DFT results

1. cubic strontium titanate, neutral point defect V_O, 40-atom supercell: DFT-PBE average outward breathing displacement of the defect's nearest neighbours 0.074 Å, largest displacement of a host atom 0.097 Å
2. Ga₂AlPAs₂ [#156], (11-20) surface plane, film thickness 6.0 Å: DFT-PBE ionisation energy 5.3 eV
3. AlGa₅P₆ [#8], (010) surface plane, film thickness 11.7 Å: DFT-PBEsol ionisation energy 5.3 eV
4. AlBNAs [#8], point defect Sn_As, with 11.1% tin and -1.5% equibiaxial strain parallel to (10-10) in the ordered crystal's frame: DFT-PBEsol lattice parameter along the a axis 5.705 Å, lattice parameter b 3.200 Å, length of lattice vector c 5.686 Å, doped-site bond distance d_avg, averaged over the 3 nearest neighbours 2.204 Å, volume change per atom 0.752 %